First-principles data

GGA-PBEsol gives Fr₂VOF₅ (100) (space group I4mm, tetragonal) (6.3 Å thick layer) an ionization energy of 7.44 eV. HSE predicts that the (010) facet of sodium titanium nickel sulfide (Na₂TiNi₂S₄) (space group C2/m, monoclinic) (5.2 Å thick layer) has an ionization energy of 4.53 eV. HISS gives BaBiS₂F (100) (space group P4/nmm, tetragonal) (10.3 Å thick layer) an ionization energy of 4.93 eV. LDA gives ordered AgTe₀.₅SSe₀.₅ (010) (space group Cmc2₁, orthorhombic) (4.2 Å thick layer) an ionization energy of 5.31 eV. HSE predicts that a neutral vacant Te site (Vac_{Te}) in a sheet of ordered W₀.₅Mo₀.₅SeTe (cell size N_atoms = 36) (remark: doubtful) has an ionization energy of 5.38 eV. HSE gives S on the Br site (S_{Br}) (next to 2 Ca and 1 Mn) in a sheet of calcium manganese bromide (Ca₂MnBr₆) (site fraction 1/18) an ionization energy of 7.51 eV. HSE gives the (010) surface of RuInO4 (space group P2/c) (11.4 Å film) (remark: not the ground state) an ionization energy of 6.66 eV. HISS predicts that a two-dimensional structure of SnTeS₄ (space group Pmn2₁, orthorhombic) (2 layers thick) has an ionization energy of 6.51 eV. r²SCAN gives the (112̄0) facet of cadmium mercury oxide (Cd₂HgO₃) (space group R3̄m, rhombohedral) (3.4 Å thick layer) an ionization energy of 5.65 eV. HSE12s predicts that BaCaCdPAs (010) (space group Cmc2₁, orthorhombic) (8.6 Å thick layer) has an ionization energy of 2.52 eV. r²SCAN predicts that the (11-20) surface of RbCoBiCl6 (space group P312) (6.7 Å film) has an ionization energy of 6.53 eV. HSE predicts that the (010) facet of SrZrSe₃ (strontium zirconium selenide) (space group Pnma, orthorhombic) (5.9 Å thick layer) has an ionization energy of 6.45 eV.